Simulation summary

At the optB88-vdW//rev-vdW-DF2 level, the reaction SiCl* + H* → HCl* + Si* on Si-terminated TiSi(210) (axes b < c < a) (remark: the same calculation in rev-vdW-DF2 missed its lab check; only an estimate, as no saddle converged) shows an activation energy relative to the separately adsorbed reactants of 1.40 eV.
At the optB88-vdW//rev-vdW-DF2 level, the reaction Mo(N(CH3)2)4* + H* → Mo(N(CH3)2)3* + HN(CH3)2* on Mo(110) precovered with 11.4 H per nm² (1.75 nm² cell) (remark: the same calculation in rev-vdW-DF2 missed its lab check on clean surfaces' barriers) shows an activation energy relative to the separately adsorbed reactants of 1.44 eV.
At the rev-vdW-DF2 level, the surface step Ir(CH₂CHCHCH₂)* + O* → Ir(CH₂CHCCH₂)* + OH* on the (111) face of iridium (remark: this method missed its lab check) shows an activation energy relative to the separately adsorbed reactants of 1.69 eV.
According to RPBE//rev-vdW-DF2, the elementary step TiF₄* + AlI₂* → AlFI₂* + TiF₃* on the Al-terminated (110) surface of γ-TiAl has an activation energy relative to the separately adsorbed reactants of 0.66 eV.
According to rev-vdW-DF2, the reaction AlH(CH3)2Cl* + NiCl* → Al(CH3)2Cl* + NiHCl* on Al/Ni-terminated NiAl(110) (remark: this method missed its lab check; only an estimate, as no saddle converged) has an activation energy relative to the separately adsorbed reactants of 0.07 eV.
According to r2SCAN+rVV10//rev-vdW-DF2, the reaction Ti(CH3CH(CH3)O)* + H* → Ti* + CH3CH(CH3)OH* on Al-terminated Al3Ti(110) (remark: the same calculation in rev-vdW-DF2 missed its lab check; only an estimate, as no saddle converged) has an activation energy relative to the separately adsorbed reactants of 2.32 eV.
According to rev-vdW-DF2, the reaction Nb(CH3)3Cl2* + SiH3* → Nb(CH3)3Cl* + SiH3Cl* on Si-terminated NbSi2(10-12) (remark: this method missed its lab check; the barrier may be too low, as DFT didn't follow the whole path) has an activation energy relative to the separately adsorbed reactants of 1.00 eV.
At the r2SCAN+rVV10//rev-vdW-DF2 level, the surface step CH₂* + O* → CH* + OH* on the (10-15) face of ruthenium (remark: the same calculation in rev-vdW-DF2 missed its lab check) shows an activation energy relative to the separately adsorbed reactants of 1.49 eV.